compound  space group  theory  remark  result
monoclinic Hf3GeO8  C2/m, no. 12  r²SCAN  without LO-TO splitting  highest zone-center phonon 810 cm⁻¹
rhombohedral Cs2Ge2O3  R-3m, no. 166  GGA-PBEsol  -  lowest optical phonon at the zone centre (negative if imaginary) -43.35 cm⁻¹
tetragonal Ti2NbN3  I4/mmm, no. 139  PET-OMAD-S (machine-learned potential)  -  elastic constant C44 103.2 GPa; Poisson's ratio (Hill average) 0.263; longitudinal speed of sound in a polycrystal 8.312 km/s; transverse speed of sound in a polycrystal 4.712 km/s; elastic Debye temperature 730.5 K
Zr2PtNiGe2  R3m  GGA-PBEsol  -  theoretical smallest direct gap 1.200 eV